Calculated properties

At the GGA-PBEsol level, Fe₃Al₂B₂ (space group Cmmm) shows a density of states within about 0.2 eV of the Fermi level of 0.626 states/eV per atom, a spin polarisation near the Fermi level of 11.39 % and a largest spin moment on one atom of 1.003 μB. According to rev-vdW-DF2, CsNaMgCdBi₂ (space group Pmm2) has a density of states within about 0.2 eV of the Fermi level of 0.076 states/eV per atom. According to DFT-LDA, SrPtGa₂Si (space group I4mm) (at 7.5 GPa) has a density of states within about 0.2 eV of the Fermi level of 0.379 states/eV per atom. At the HLE17 level, RuCoAl₂ (space group P4/mmm) shows a density of states within about 0.2 eV of the Fermi level of 0.367 states/eV per atom and a mean Fermi velocity of 5.937 10⁵ m/s. At the HSE06 hybrid DFT level, TaNbN2 (space group P-3m1) shows a density of states within about 0.2 eV of the Fermi level of 0.186 states/eV per atom and a mean Fermi velocity of 5.919 10⁵ m/s. At the vdW-DF-cx level, IrNiCu₂ (space group C2/m) (+1% biaxial strain in the (100) plane) shows a density of states within about 0.2 eV of the Fermi level of 1.056 states/eV per atom and a mean Fermi velocity of 2.693 10⁵ m/s. According to PBEsol+SOC, Zn₃CuSe₄ (space group P4̄3m) (remark: doubtful: the average over energy may be far from the value at the Fermi level itself, and can even change the other way) has a density of states within about 0.2 eV of the Fermi level of 0.561 states/eV per atom. According to TASK, MnNiSeS₃ (space group Cm) has a density of states within about 0.2 eV of the Fermi level of 0.351 states/eV per atom, a spin polarisation near the Fermi level of 9.35 % and a largest spin moment on one atom of 3.418 μB. At the r2SCAN+D3(BJ) level, TaCdI₄ (space group C2/m) (remark: doubtful: a missing or small moment may come from starting with too little spin, or none) shows a density of states within about 0.2 eV of the Fermi level of 0.621 states/eV per atom. At the rev-vdW-DF2 level, Ta₂ReS₄Se₂ (space group P3m1) shows a density of states within about 0.2 eV of the Fermi level of 0.737 states/eV per atom, a spin polarisation near the Fermi level of 12.09 % and a largest spin moment on one atom of 0.430 μB. At the HSE06 hybrid DFT level, Ti₈Rh (space group I4/mmm) shows a density of states within about 0.2 eV of the Fermi level of 1.226 states/eV per atom. According to HISS, SrEu₄Mg (space group P4/mmm) (on the lattice of SrCa4Mg) has a density of states within about 0.2 eV of the Fermi level of 0.856 states/eV per atom, a spin polarisation near the Fermi level of 19.59 % and a largest spin moment on one atom of 7.268 μB. At the HSE06 hybrid DFT level, Mg5Ag3 (space group Cmmm) shows a density of states within about 0.2 eV of the Fermi level of 0.232 states/eV per atom. At the rev-vdW-DF2 level, TiTaS2Se2 (space group C2/m) shows a density of states within about 0.2 eV of the Fermi level of 0.443 states/eV per atom. According to r2SCAN meta-GGA, Cr₂Co₃Ir₃ (space group Fmmm) (remark: doubtful) has a density of states within about 0.2 eV of the Fermi level of 0.752 states/eV per atom, a spin polarisation near the Fermi level of -48.37 % and a largest spin moment on one atom of 2.691 μB. At the r2SCAN+D3(BJ) level, CdV₂S₆ (space group C2/m) (remark: doubtful) shows a density of states within about 0.2 eV of the Fermi level of 0.323 states/eV per atom. According to r2SCAN meta-GGA, Fe₂PtMn₃Ni₂ (space group R3m) has a density of states within about 0.2 eV of the Fermi level of 0.677 states/eV per atom, a spin polarisation near the Fermi level of -52.32 % and a largest spin moment on one atom of 3.769 μB. According to HSE06 hybrid DFT, MoPd (space group Pm3̄m) has a density of states within about 0.2 eV of the Fermi level of 0.857 states/eV per atom and a mean Fermi velocity of 5.265 10⁵ m/s. According to r2SCAN meta-GGA, MoRu₂ (space group C2/m) has a density of states within about 0.2 eV of the Fermi level of 0.789 states/eV per atom. At the WC level, Sr2Zn3Al (space group P-6m2) (+2% biaxial strain in the (11-20) plane) shows a density of states within about 0.2 eV of the Fermi level of 0.647 states/eV per atom. At the optB88-vdW level, MoPt2-type VPt2 (space group Immm) shows a density of states within about 0.2 eV of the Fermi level of 0.698 states/eV per atom and a mean Fermi velocity of 4.615 10⁵ m/s. At the AM05 level, Sc₄RuCo (space group I422) (at 6 GPa) shows a density of states within about 0.2 eV of the Fermi level of 1.026 states/eV per atom. According to LAK, VZnGa₂ (space group I4̄m2) (+2.4% uniaxial strain along [001]) has a density of states within about 0.2 eV of the Fermi level of 0.396 states/eV per atom and a mean Fermi velocity of 4.545 10⁵ m/s. At the GGA-PBEsol level, LaAuSi (space group P6₃mc) (on the lattice of LaAuGe) (remark: doubtful: the average over energy may be far from the value at the Fermi level itself, and can even change the other way) shows a density of states within about 0.2 eV of the Fermi level of 0.519 states/eV per atom. At the GGA-PBEsol level, corundum-type V₂O₃ shows a density of states within about 0.2 eV of the Fermi level of 0.305 states/eV per atom, a spin polarisation near the Fermi level of 22.94 % and a largest spin moment on one atom of 1.013 μB. As measured, it has an ordered moment of 1.2 μB (for V). At the rev-vdW-DF2 level, Al₂B₂N₃P (space group R3m) shows a density of states within about 0.2 eV of the Fermi level of 0.065 states/eV per atom. According to DFT-LDA, MnP-type PdSi (space group Pnma) (at 3 GPa) has a density of states within about 0.2 eV of the Fermi level of 0.227 states/eV per atom. At the GGA-PBEsol level, CaSn₂Bi₂ (space group R3̄m) (-3% biaxial strain in the (10-10) plane, other dimensions held) shows a density of states within about 0.2 eV of the Fermi level of 0.092 states/eV per atom, an energy relative to the unstrained cell of 17.58 meV/atom and a mean in-plane stress, positive in tension of -3.234 GPa. According to GGA-PBEsol, MgCoCu2B (space group P4/mmm) has a density of states within about 0.2 eV of the Fermi level of 0.622 states/eV per atom, a shear modulus (Hill average) of 57.88 GPa, a Young's modulus (Hill average) of 153.4 GPa, an elastic constant C11 of 301.8 GPa, an elastic constant C12 of 63.80 GPa and an elastic constant C13 of 59.10 GPa. At the vdW-DF3-opt2 level, L10 AuCu (space group P4/mmm) (+1.6% uniaxial strain along [110], other dimensions held) shows a density of states within about 0.2 eV of the Fermi level of 0.306 states/eV per atom, an energy relative to the unstrained cell of 1.501 meV/atom and a uniaxial stress, positive in tension of 3.012 GPa. According to LAK, MgRh₅P (space group P4/mmm) (on the lattice of MgPt5P) has a density of states within about 0.2 eV of the Fermi level of 0.875 states/eV per atom. According to GGA-PBEsol, TiCo4Al3 (space group P4/mmm) (+1.2% biaxial strain in the (110) plane) has a density of states within about 0.2 eV of the Fermi level of 0.588 states/eV per atom, an energy relative to the unstrained cell of 3.380 meV/atom and a mean in-plane stress, positive in tension of 4.133 GPa.